We ran TM on MgHgGe2P4 (I-4) (+2.4% uniaxial strain along [001], other dimensions held) and found that its directional harmonic mean hole mass ⟨1/m$_h$*⟩⁻¹ is 0.273 m₀, its energy relative to the unstrained structure is 3.019 meV/atom and its applied uniaxial stress (σ > 0 for tension) is 1.925 GPa. We ran r²SCAN+D3(BJ) on Sn$_5$MgO$_6$ (No. 99) (-2% equibiaxial strain in (001)) (remark: doubtful: the gap is so narrow that the bands may be inverted) and found that its directional harmonic mean hole mass ⟨1/m$_h$*⟩⁻¹ is 1.107 m₀. We ran rev-vdW-DF2 on OF$_2$ (No. 62) (under 2 GPa) (remark: doubtful) and found that its directional harmonic mean hole mass ⟨1/m$_h$*⟩⁻¹ is 4.080 m₀. When scheelite-type VLuO$_4$ (No. 88) (+2.4% axial strain along [100] at fixed cross-section) is calculated with PBEsol (remark: doubtful), the directional harmonic mean hole mass ⟨1/m$_h$*⟩⁻¹ is 2.062 m₀.